crystal	symmetry	system	method	remark	result	expt.
ordered Mg0.4Zn0.6O	R3m	-	DFT (PBEsol)	-	formation energy from the elements -1.97 eV per atom	-
Fe2Ni (010)	Immm	5.1 Å film	DFT (PBEsol)	-	work function φ 4.64 eV	-
ScVGe2 (100)	Pmn21	3.7 Å film	DFT (PBE)	-	work function φ 4.14 eV	-
Sc2AlIn3N6	C2/m	-	DFT-LDA	-	cell parameter a 5.479 Å; cell parameter along the b axis 9.511 Å; lattice parameter c 5.426 Å; theoretical density 6.796 g/cm³; average nearest-neighbor distance 2.157 Å; β (conventional cell) 109.5 degrees	-
delta-MoN	P63mc	neutral N vacancy (site 2 of 2), 32-atom cell	r2SCAN meta-GGA	-	density of states within about 0.4 eV of the Fermi energy 0.390 states/eV per atom	-
HfTi5N6	C2/m	-	DFT (PBE)	-	density of states within about 0.4 eV of the Fermi energy 0.391 states/eV per atom	-
AuAlO2	R-3m	(11-20) surface, 8.7 Å film	DFT (PBE)	doubtful: it includes the strain energy of another functional's geometry	surface energy 1.40 J/m2	-
ordered Ga0.5Al0.5As0.5Sb0.5 (11-20)	P3m1	8.4 Å film	DFT (PBE)	-	average nearest-neighbor distance 2.532 Å; film thickness (nucleus to nucleus) 7.245 Å; shortest interatomic contact 2.425 Å	-
NaAu2	Fd-3m	neutral sodium antisite on the gold site, 24-atom cell	DFT (PBEsol)	-	density of states within about 0.4 eV of the Fermi energy 0.254 states/eV per atom	-
B1 AlN	-	-	WC	-	calculated largest energy gap near the Fermi level 4.548 eV; calculated HOMO-LUMO energy gap ΔEHL 4.548 eV	AlN (2H, P63mc): band gap = 6.2 eV (direct)
B2CTe	-	freestanding sheet	DFT (PBE)	doubtful	density of states within about 0.4 eV of the Fermi energy 0.235 states/eV per atom	-
BiSbSe3	Pnma	-	HSE06@PBE	-	calculated bandgap energy 1.38 eV	-
Heusler MnCo2Si	-	neutral vacancy on the cobalt sublattice, 32-atom cell, from the pure elements	PET-OMat-S (machine-learned potential)	-	formation energy 1.11 eV	-
HfZr2Si3N8	P1	-	PET-OMat-S (machine-learned potential)	-	formation energy from the elements -1.18 eV per atom	-
ordered AlSe0.5S0.5	P63mc	freestanding sheet, 1 layer	PBE+D3(BJ)	-	reciprocal of the direction-averaged inverse hole effective mass 2.443 m_e	-
ordered GaTe0.5Se0.5	P3m1	freestanding sheet, 2 layers	HSE06@PBE	-	EA 3.69 eV	-